First-principles data

compound, system, theory, remark, result
"Si3Ge:N (P-4m2, 12.5% of Ge sites, [N] = 1.5×10²¹ cm⁻³)", "ordered alloy, periodic array of neutral dopants, at the undoped r2SCAN lattice, a competing form, site symmetry -42m", r2SCAN, not checked against measurements, energy relative to the preferred form with site symmetry m 0.23 eV; mean nearest-neighbor distance of N 2.046 Å; displacement of N from the lattice site 0.00 Å
amorphous In-Ga-Zn-O (In:Ga:Zn = 1:1:4), "O atom (bonded to 2 In and 2 Zn; to 2 In and 1 Zn without the defect; 2.69 Å from the defect) at interstitial H (charge -1; as H on metal; nearest metals Zn at 1.7 Å, In at 1.9 Å, Zn at 2.5 Å, In at 2.9 Å and Zn at 3.2 Å)", HSE06 on r2SCAN geometries, such values missed their lab check; a learned potential made the glass; usually not the lowest form at this charge, quadrupole coupling C_Q of ¹⁷O -2.15 MHz
bare NiAl(110) surface, "surface Al atom (bonded to 6 Ni and 4 Al, and to Cl of the adsorbate; level with the adsorbate-free surface's top heavy atom; one of 2 alike) beside reacted SiMe2Cl2 (split into C2H6ClSi (on Al and Ni) and Cl (on Al and Ni)), coverage 1.08 per nm²", r2SCAN on r2SCAN+rVV10 geometries, other products may be lower, "Bader charge of Al (ground state) 1.78 e; Bader charge of Al (with the core hole, counting its charge) 0.35 e"
the gas-phase ion-pair formation e⁻ + VCp → V⁺ + Cp⁻ + e⁻, -, PBE0-D3(BJ)//ωB97X-D3(BJ), not checked against measurements, thermochemical threshold energy at 0 K 8.55 eV
the reaction Al(CH3CH(CH2)CH3)2* + ScCp2Cl* → Al(CH3CH(CH2)CH3)2Cl* + ScCp2* on Al/Sc-terminated Al3Sc(111), -, RPBE//rev-vdW-DF2, -, activation barrier from the separately adsorbed reactants 1.01 eV
H/Si(001)-(2×1), "reaction H* + H* → H2(g) (recombinative desorption) at the two atoms of one dimer (Ge-H and Ge-H), 2.36 nm² cell", r2SCAN+rVV10, -, "H-H distance at the transition state (a bond that the reaction forms) 1.01 Å; Ge-H distance at the transition state (a bond that the reaction breaks, shorter of two) 1.75 Å; Ge-H distance at the transition state (a bond that the reaction breaks, longer of two) 2.00 Å; lower bound on the transition state's imaginary frequency 1096 cm-1"
α-Al2O3, "Sn_{Al} center, charge +1, no free-carrier scattering, averaged over directions", r2SCAN + T-matrix and Boltzmann transport, this method missed its lab check on dopants that give free carriers; the defect's scattering is probably a little low, lattice thermal conductivity at 300 K (1e17 defects/cm³) 39.5 W/(m K); lattice thermal conductivity at 300 K (1e18 defects/cm³) 39.3 W/(m K); lattice thermal conductivity at 300 K (1e19 defects/cm³) 37.6 W/(m K); lattice thermal conductivity at 300 K (1e20 defects/cm³) 29.3 W/(m K); lattice thermal conductivity at 300 K (1e21 defects/cm³) 14.7 W/(m K)
initial complex formed between ScCl3 and CH3OH in the gas phase before protolytic cleavage to Sc(CH3O)Cl2 and HCl, singlet, ωB97M-V//ωB97X-D3(BJ), not checked against measurements, enthalpy at 298 K relative to the separated reactants -137.5 kJ/mol
a-HfO2 slab with 6.7 surface OH per nm², "reaction O-H* + SiMe3(OMe) → O-SiMe3* + MeOH (SiMe3(OMe) = methoxytrimethylsilane), 1.19 nm² cell", r2SCAN+rVV10, not checked against measurements; one patch of a glass that a learned potential made, reaction energy (from the separated reactants to the adsorbed products) -1.15 eV; reaction energy (from the separated reactants to the separated products) -0.34 eV; desorption energy of the gaseous product 0.81 eV
gaseous BMe(OEt), name: ethoxo(methyl)boron, ωB97M-V//ωB97X-D3(BJ), -, change in the cation's energy on relaxing from the neutral's geometry -1.74 eV
bare TiN(100) surface, "reaction Mo(NtBu)2(NMe2)2 → Mo(NtBu)2(NMe2)* + NMe2* (Mo(NtBu)2(NMe2)2 = bis(tert-butylimido)bis(dimethylamido)molybdenum) at a full inhibitor layer of aniline (bound by aniline → C6H6N* + ½ H2; 4.5 per nm²), less one molecule per cell,, 1.78 nm² cell, gas at 10 Pa", transition-state theory on optB88-vdW//r2SCAN+rVV10, "not checked against measurements; a higher saddle may lie on the way; from a constrained structure, not a true saddle; the inhibitors move aside, over an unknown barrier; with estimated vibrations", log10 of the rate constant of the reaction from the adsorbed state in s⁻¹ (250 °C) -21.3
RP Ca2TiO4, "(001) film at 0% biaxial strain, space group Pbca", PBEsol, not checked against measurements, strain energy relative to the stress-free cell 0.0 meV per formula unit; mean in-plane stress (positive if tensile) 0.0 GPa
β-Si3N4(0001) with 6.0 OH and 6.0 NH per nm², "reaction O-H* + Ru(tmm)(CO)3 → O-Ru(CO)3(tmm·H)* (Ru(tmm)(CO)3 = tricarbonyl(trimethylenemethane)ruthenium) at a full inhibitor layer of bis(dimethylamino)dimethylsilane (bound by SiMe2(NMe2)2 + H* → SiC4H12N* + C2H7N; 2.0 per nm²), 1.50 nm² cell, gas at 10 Pa", transition-state theory on r2SCAN+rVV10, "not checked against measurements; a structure isn't fully relaxed; from a constrained structure, not a true saddle; the final products' energy is unknown; the slab has a lower form; with estimated vibrations", "log10 of the net rate per site in s⁻¹, ignoring competing reactions (150 °C) -43.7; log10 of the net rate per site in s⁻¹, ignoring competing reactions (250 °C) -35.5; log10 of the net rate per site in s⁻¹, ignoring competing reactions (350 °C) -29.9"
amorphous In-Ga oxide (In:Ga = 1:1), "Ga atom (bonded to 4 O; 2.60 Å from the defect) at an O vacancy (charge +2; the missing O was bonded to 2 In and 1 Ga; nearest metals In at 2.1 Å, In at 2.4 Å, Ga at 2.6 Å, Ga at 3.6 Å and In at 3.7 Å)", r2SCAN, "not checked against measurements; a learned potential made the glass; includes a lasting rearrangement of the glass; without the cell's charged background, about 0.2 eV higher per unit of positive charge; with the core hole its sign may differ", initial-state Ga 1s binding-energy shift (relative to its element's mean in the defect-free film) -0.15 eV; initial-state Ga 1s binding-energy shift (relative to the same atom without the defect) -0.01 eV
"hydroxylated α-cristobalite SiO2(101) (single silanols, 4.9 OH/nm²)", "Cl atom (in Cl3H2MoN; bonded to Mo; accepting 2 H bonds from O) of the adsorbed product of the step O-MoCl4* + NH3 → O-MoCl3(NH2)* + HCl (earlier: MoCl5 binds at O-H and loses Cl as HCl), coverage 0.61 per nm²", HSE06 ΔSCF on r2SCAN+rVV10 geometries, "its lab check passed, but had no case like this; the product may have lower forms", "core-level Cl 2p3/2 binding energy (from the vacuum level of the adsorbate-free surface, calibrated to one measured line) 204.60 eV"
Si dangling bond with two Si and one O back bonds near the interface of Si(001) with an Al2O3/SiO2 stack, "0.6 Å into the Si from interface 1, the upper (001) face of Si against SiO2", TASK, one site in one model; one charge is only metastable; the same calculation in HSE06 failed its lab check, transition level above valence band of Si (+1/0) -0.15 eV